First-principles data

Rb2LiAlSb2 in Ibam | r2SCAN+rVV10 | field gradient Vzz (Sb): -13.9 ×10²¹ V/m² | field gradient's asymmetry (Sb): 0.10 | quadrupole coupling size (Sb): 183 MHz | highest NQR line (Sb): 54.8 MHz